compound, symmetry, theory, cohesive energy with spin-orbit coupling [eV/atom]
RbPt2S3, "P-3m1, no. 164", r2SCAN+rVV10, 4.30
RbIrH2Cl8, "P-1, no. 2", r2SCAN+rVV10, 2.81
Li2TaNbOs2Si2, "P-4m2, no. 115", r²SCAN, 5.76
Ca3CrTa3N8, R-3m, r²SCAN, 6.01